When Ca3ZnMnO6 in R-3c is calculated with r2SCAN+U, the shear modulus is 75.3 GPa, the Young's modulus is 191 GPa, the Poisson ratio is 0.27, the theoretical density is 4.40 g/cm3, the bulk modulus is 135 GPa and the Ranganathan–Ostoja-Starzewski anisotropy index is 0.26.